DFT results

HfSSe in P1, As_Se (site 1 of 5), 1 in every 10 substituted
functional: r2SCAN+D3(BJ)-ATM
remark: doubtful: it includes the strain energy of another functional's geometry
substitution energy: 2.39 eV

CaLaIr in Pnma, Sr substituting for Ca, 1 in 8
functional: HSE06
remark: doubtful: it includes the strain energy of another functional's geometry
substitution energy: 0.20 eV

Zr2AgAl2 in P4/mbm
functional: SevenNet-l3i5 (machine-learned potential)
remark: doubtful: it relaxed to a cell whose proportions differ from the given one's by over 8%
energy of formation: -0.32 eV per atom

IrRh in Pmmn
functional: r2SCAN
density of states within about 0.4 eV of the Fermi level: 1.058 states/eV per atom